Task: estimate the r²SCAN+rVV10 result for monoclinic KBF2(OH)2 (C2/c, monoclinic).
Answer: volume 10.9 Å³ per atom